GGA-PBEsol predicts that Hf2ZnMgN4 in No. 5 (remark: doubtful: it relaxed to a cell whose proportions differ from the given one's by over 8%) has an optical absorption threshold at 10 per micron of 3.429 eV, a reflectivity at 589 nm of 22.04 %, a refractive index at 589 nm of 2.770, an imaginary part of the refractive index at 589 nm of 0.000, a refractive index at 193 nm of 2.092 and an imaginary part of the refractive index at 193 nm of 2.341.